Calculated properties

r2SCAN predicts that Li₇B₁₈Cl in Amm2 has a Vzz(Cl) of 2.71 ×10²¹ V/m², an EFG asymmetry (Cl) of 0.18, a Cl quadrupolar coupling constant CQ (absolute value) of 5.35 MHz and a frequency of the uppermost Cl NQR line of 2.69 MHz.
r2SCAN predicts that Ag₅Zn₂ in C2/c has a bandwidth of hyperbolic dispersion of 0.00 eV and an absorptive part ε2 of the interband dielectric function averaged from 800 to 2500 nm of 38.
r2SCAN+rVV10 gives BaSn2S3 in Pm an effective hole mass along a direction tilted 3° from the c axis of 0.39 mₑ, a b-axis hole effective mass of 0.48 mₑ and a mh* (3° from a*) of 1.2 mₑ.
r2SCAN gives NiIr in R-3m a minimum Ni–Ni interatomic distance of 2.47 angstrom and a nearest-neighbour bond length d(Ni–Ir) of 2.58 angstrom.
r2SCAN predicts that La₃Co₄Si₄ in I-43m has a mean atomic volume of 17.8 Å³/atom.
r2SCAN+U gives LiCrV(P₂O₇)₂ in P1 a ΔHf of -2.49 eV per atom.
r2SCAN predicts that CaScMg₂Pd₄ in R-3m has a mean atomic volume of 17.9 Å³/atom.
r2SCAN+rVV10 shifted to the HSE06 gap predicts that Cs₃La₂NpTe₆ in C2/m has a n∞ of 2.36, an optical permittivity ε_opt of 5.58, a n(589 nm) of 2.61, a zero-frequency electronic birefringence Δn(0) of 0.149, an optical anisotropy Δn (589 nm) of 0.313 and a photon energy at which the direct absorption coefficient reaches 1 μm⁻¹ of 2.27 eV.